First-principles data

aqueous [WO2(C2H4NO2)(OH)2]⁻ ion, octahedral, singlet, ligand bound by 1 O on N and 1 carbonyl O, protonated at amide N; ligand, in any protonation state: acetohydroxamate by B3LYP-D4/C-PCM with 12 explicit outer waters => mean bond length from W to the ligand's O on N 2.175 Å, mean W–O=C bond length 2.281 Å, W–oxo bond length (avg.) 1.760 Å, average W–OH bond length 1.948 Å, number of hydrogen bonds donated to outer-sphere water molecules 2, n_HB accepted from outer-shell waters 6